Calculated properties

amorphous ternary oxide containing gallium and zinc in a mole ratio of 1 to 1, Zn atom (bonded to 5 O; to 4 O without the defect; 2.47 Å from the defect) at an O vacancy (charge +2; the missing O was bonded to 1 Ga and 2 Zn; nearest metals Zn at 2.5 Å, Zn at 2.5 Å, Ga at 2.8 Å, Ga at 3.1 Å and Ga at 3.4 Å); HSE06 on r2SCAN geometries (remark: such values missed their lab check; a learned potential made the glass; includes a lasting rearrangement of the glass); quadrupole coupling C_Q of ⁶⁷Zn 34.4 MHz
sapphire (Al2O3), pair made of a Zr atom occupying an Al lattice site and a Ca atom occupying an Al lattice site (Zr_Al–Ca_Al), charge +1, spin 1/2, about C1 symmetry, nucleus: Zr with 6 O at 2.01 to 2.09 Å, part of the defect, 5.37 Å from the atom with the most spin; PBEsol on HSE06 geometries (remark: the isotropic part lacks core polarization); axial ⁹¹Zr hyperfine coupling b (A∥ = a + 2b) -0.06 MHz
initially bare amorphous HfO2, then modified (added HCl: 0.8 per nm²), recoil ejection of HfCl from the surface, kick along the outward normal to the group HfCl as a whole, which has 5 Hf-O bonds to the surface and whose Hf lies 2.21 Å below the highest atom, 1.19 nm² cell at 0 K, one trajectory after a recoil of 25.37 eV; r2SCAN molecular dynamics (remark: may be off, as the trajectory didn't conserve energy well; a learned potential made the glass); angle of its flight from the normal (as the HfClO2 comes clear) 49 degrees; kinetic energy of its lateral motion (as the HfClO2 comes clear) 1.28 eV; kinetic energy of its rotation and vibration (as the HfClO2 comes clear) 0.84 eV; kinetic energy of the slab (as the HfClO2 comes clear) 4.81 eV; largest displacement in the slab (as the HfClO2 comes clear) 2.36 Å
α-cristobalite SiO2 (101) with silanol number αOH = 4.9 nm⁻² (single silanols), C atom (in C13H17O4Zr; bonded to 3 H and O) of the adsorbed product of the step O-Zr(MeCp)2(OMe)* + O3 → O-Zr(MeCp)(OMe)(MeCpO3)* (earlier: Zr(MeCp)2Me(OMe) binds at O-H and loses Me as CH4), coverage 0.61 per nm²; r2SCAN on r2SCAN+rVV10 geometries (remark: the product may have lower forms); Bader charge of C (ground state) 0.49 e; Bader charge of C (with the core hole, counting its charge) -0.58 e; adsorbate's gain of Bader electrons with the core hole (which overstates the charge transfer) 0.09
hydroxylated monoclinic ZrO2(-111) surface (4.5 bridging OH/nm²), surface Zr atom (bonded to 6 O, and to O of the adsorbate; 1.6 Å below the adsorbate-free surface's top heavy atom) beside intact adsorbed CO2, coverage 0.75 per nm²; HSE06 ΔSCF on r2SCAN+rVV10 geometries (remark: its lab check passed, but had no case like this; a bond of the surface opens; less sure for a transition metal in a compound); core-level Zr 3d5/2 binding-energy shift (relative to the substrate's own line) 0.09 eV
Al(acac)(CH3)2 adsorbed on Cu(111), acac: acetylacetonate; optB88-vdW//rev-vdW-DF2 (remark: the same calculation in rev-vdW-DF2 missed its lab check on binding energies); harmonic free energy of adsorption at 10 Pa (200 °C) 0.39 eV; harmonic free energy of adsorption at 10 Pa (300 °C) 0.65 eV; harmonic free energy of adsorption at 10 Pa (400 °C) 0.91 eV
4H-SiC (P63mc), B on C's site next to vanadium (V, which isn't a vacancy) on Si's site, 4H polytype, charge -1, spin 1/2, on the quasi-cubic site of C and the quasi-cubic site of Si, about Cs symmetry, nucleus: C with 3 Si at 1.85 to 1.86 Å and 1 V at 1.97 Å, 1.97 Å from the atom with the most spin, mean of 2 alike; r2SCAN on HSE06 geometries (remark: a mean over unlike nuclei or directions; sensitive to the k-mesh); net spin on the atom (in its Voronoi cell) -0.003 electrons
nickel thermal ALD on Ni(111), precursor Ni(CH2CHCH2)2, second reactant NH3, third reactant H2, doses: 10 Pa for 2 s then 100 Pa for 10 s then 100 Pa for 10 s, with 5 s purges; a mean-field microkinetic model on optB88-vdW//rev-vdW-DF2 (worse than guessing on published processes) (remark: this model missed its lab check; the model has no sink for the precursor's carbon, so any that stays limits growth; unlimited, CVD-like growth from an endless supply of gas, with solid C favoured); net Ni growth per cycle (300 °C) 19 atoms/nm²; net Ni growth per cycle (400 °C) 78 atoms/nm²
amorphous Ga-Zn oxide (Ga:Zn = 5:1), Ga atom (neighbours O at 1.87, 1.88, 1.89 and 2.09 Å; H at 1.63 Å; nearest metal Ga at 2.65 Å; 1.63 Å from the defect) at an O vacancy holding one H (charge -1; as H on metal; the missing O was bonded to 2 Ga and 2 Zn; nearest metals Zn at 1.6 Å, Ga at 1.8 Å, Ga at 2.1 Å, Zn at 2.2 Å and Ga at 3.2 Å); LAK on r2SCAN geometries (remark: such values missed their lab check; a learned potential made the glass; metals trap two of the electrons); quadrupole coupling C_Q of ⁷¹Ga -12.0 MHz; field-gradient asymmetry η 0.55
gaseous SnMe(OMe)2, name: dimethoxo(methyl)tin; CCSD(T)//ωB97X-D3(BJ) (remark: not checked against measurements); vertical ionization energy 7.86 eV; adiabatic ionization energy 6.96 eV; vertical electron affinity 1.81 eV; adiabatic electron affinity 2.49 eV; anion vertical detachment energy 2.97 eV
IrCl(CO)3* → IrCl(CO)2* + CO* over IrAl(110) terminated by Al and Ir, CH3CH(CH2)CH3 precoverage 2.0 nm⁻², 1.02 nm² cell; r2SCAN+rVV10//rev-vdW-DF2 (remark: the same calculation in rev-vdW-DF2 missed its lab check on clean surfaces' barriers; the clean surface's value is doubtful; further bonds break past the saddle); energy of the transition state less that on the clean surface, both relative to the gas -0.18 eV
the gas-phase abstraction Cu(Me-amd) + OH → Cu(CH3NC(CH2)NCH3) + H2O, Me-amd: N,N'-dimethylacetamidinate; CCSD(T)//ωB97X-D3(BJ) (remark: the same calculation in ωB97M-V missed its lab check on transition metals' reaction enthalpies); reaction enthalpy at 298 K -91.7 kJ/mol
Ge_2O≡Ge• dangling bond with added SH, near the HfO2/Ge(001) interface, 0.3 Å into the Ge from interface 2, the lower (001) face of Ge against HfO2; TASK (remark: one site in one model; a metastable level in HSE06; a lower structure may be missing; the passivant also bonds to other atoms; the same calculation in HSE06 missed its lab check); transition level above valence band of Ge (+2/+1) 0.60 eV
a-In–Ga–Zn–O with cation ratio In:Ga:Zn = 2:3:1, In atom (bonded to 5 O; 3.96 Å from the defect) at interstitial H (charge -1; as a hydroxyl; nearest metals In at 2.3 Å, Ga at 2.5 Å, Ga at 2.6 Å, Ga at 2.7 Å and Zn at 3.0 Å); HSE06 on r2SCAN geometries (remark: such values missed their lab check, which had only other elements; a learned potential made the glass; metals trap two of the electrons, and in HSE06 such forms are almost never as stable as charge +1; includes a lasting rearrangement of the glass); quadrupole coupling C_Q of ¹¹⁵In -257 MHz
clean Mo(110) surface, C atom (bonded to 3 H and C; C-C 1.52 Å) of intact adsorbed Ru(EtCp)2, coverage 0.89 per nm²; RPBE ΔSCF on r2SCAN+rVV10 geometries (remark: not checked against measurements; partly dissociated, with a bond stretched by over 18%); core-level C 1s binding-energy shift (relative to C bonded to 3 H and C in gaseous Ru(EtCp)2, after adding the adsorbate-free surface's work function) -0.84 eV
CH3 adsorbate on delta-Ni2Si(100) indexed with b < a < c, Ni termination, precovered with Si at 13.4 nm⁻², 1.05 nm² cell; rev-vdW-DF2 (remark: this method missed its lab check on clean surfaces; the surface itself rearranges); adsorption energy (negative if bound) -3.00 eV; change in adsorption energy from the clean surface (positive if weaker) -0.82 eV